1. C14H14Cl2N2O4Pt (C2/c): r2SCAN+rVV10 mean Bader charge (N) -1.25 e, mean Bader charge (H) 0.11 e, mean Bader charge (Pt) 0.72 e, mean Bader charge (C) 0.44 e, mean Bader charge (O) -1.19 e, mean Bader charge (Cl) -0.55 e
2. Zr4Ru2Rh (R-3m): r²SCAN interband ε2 (0.5 eV) 27, interband ε2 (0.75 eV) 16, interband ε2 (1 eV) 20, interband ε2 (1.25 eV) 27, interband ε2 (1.5 eV) 27, interband ε2 (2 eV) 19
3. C4H5N2SCl (Cmcm): r2SCAN+rVV10 shifted to the HSE06 gap refractive index at 589 nm (along a) 1.91, refractive index at 589 nm (along b) 2.17, refractive index at 589 nm (along c) 1.58
4. Sr2YMoO6 (P21/c): r2SCAN+U site moments (Mo) 0.54 μB
5. Ag2HfTeO6 (Fm-3m): r2SCAN shifted to the HSE06 gap refractive index at long wavelengths 2.04, electronic permittivity 4.17, refractive index at 589 nm 2.08, Abbe number 37, onset of direct absorption at 1 per μm 4.57 eV, calculated onset above band gap 1.23 eV
6. LiNiCr4Se8 (F-43m): r²SCAN electrons per atom (filled shells, Ni 3d) 8.5, band centre from the Fermi level (filled shells, Ni 3d) -2.51 eV, electrons per atom (filled shells, Cr 3d) 4.7, band centre from the Fermi level (filled shells, Cr 3d) -2.13 eV, electrons per atom (filled shells, Se 4p) 4.6, band centre from the Fermi level (filled shells, Se 4p) -2.89 eV
7. MgHgO2 (C2/c): r²SCAN mean electron mass 0.51 electron masses
8. Ag2BeCl4 (I-42m): r2SCAN+rVV10 mean Bader charge (Ag) 0.63 e, mean Bader charge (Be) 1.72 e, mean Bader charge (Cl) -0.74 e